LAK on r²SCAN geometries predicts that an In atom (bonded to 5 O at 2.09 to 2.24 Å) in amorphous InGaZnO4 (cooled at 270 K/ps) (defect-free, quenched sample 3) (remark: such values missed their lab check, which had only other elements; a learned potential made the glass) has a quadrupole coupling C_Q of ¹¹⁵In of 291 MHz.

r²SCAN ΔSCF on r²SCAN+rVV10 geometries predicts that a C atom (bonded to 3 H and N; one of 2 alike) of intact adsorbed 1,3-dimethylimidazol-2-ylidene on a-SiO2 functionalized with OH at 4.1 groups/nm² (surface concentration Γ = 0.69 nm⁻²) (remark: its lab check passed, but had no case like this; one small patch, and a learned potential made the glass; the surface is metastable, as it has a lower form; at best metastable, as a reacted form is lower) has a core-level C 1s binding energy (from the vacuum level of the adsorbate-free surface, calibrated to one measured line) of 292.23 eV.

r²SCAN+rVV10 predicts that Ti-doped m-ZrO2 (P21/c), 6.25 cat% Ti (-2% biaxial strain relative to the polar phase's (111) plane, lowest-energy orientation for this phase, one Zr30Ti2O64 SQS cell) (remark: not checked against measurements; the monoclinic phase is strongly distorted) has a shortest edge of the pseudocubic cell of 5.051 Å, a middle edge of the pseudocubic cell of 5.151 Å and a longest edge of the pseudocubic cell of 5.354 Å.

transition-state theory on optB88-vdW//r²SCAN+rVV10 predicts that the reaction SnCl4 → SnCl3* + Cl* (opening one of the surface's Si-Si bonds) on H/Si(100)-(2×1) at one H per dimer atom (in-plane cell area 1.18 nm², pressure of the gas 10 Pa) (remark: r2SCAN+rVV10 missed its lab check on sticking probabilities; other bonds change too; with estimated vibrations) has a log10 of the rate constant of the reaction from the adsorbed state in s⁻¹ (250 °C) of 1.6.